TiF4 adsorbate on a C54-type TiSi2(111) slab with Si termination and 3.7 preadsorbed N(CH3)2 per nm², 1.36 nm² cell | rev-vdW-DF2 | Ti–F bond length in the adsorbate: 1.78 angstrom